Computed values

## AlSb (aluminum antimonide), C<sub>Al</sub> defect
HSE06 results
remark: unreliable, as a larger cell changes the relaxation energy greatly; this method missed its lab check on levels
mean phonon energy (electron capture at charge +1): 32 meV